Computed values

Formula, System, Theory, Remark, +1/0 CTL referenced to the VBM of amorphous GeO2 [eV], (+1/0) charge transition level below the CBM of amorphous GeO2 [eV]
germanium vacancy close to the Ge(001)/GeO2 interface, "distance to interface 2 = 0.1 Å, in a-GeO2, nearest neighbors 1 × Ge, 3 × O", HSE06, one site in one model; one charge is only metastable; includes a wider rearrangement of the stack; the carrier is trapped on other atoms nearby; not converged with the cell's size; this method missed its lab check, 2.32, 2.87